Simulation summary

Mo (molybdenum) [Im-3m], pair of substitutional Ti and P atoms on the Mo sublattice, supercell of 108 sites, pair 2.73 Å apart on sites 2.73 Å apart, no host atom adjacent to both by DFT-r2SCAN => closest P-Mo contact 2.72 Å, off-centre shift of phosphorus relative to its lattice site 0.00 Å
Mo3Si (trimolybdenum silicide) [Pm-3n], P interstitial, alternative low-energy site, P coordinated by 5 Mo and 2 Si, 1.22 Å from the nearest ideal Mo position, with host Mo displaced off-lattice by DFT-r2SCAN => closest P-Mo contact 2.14 Å, closest P-Si contact 2.39 Å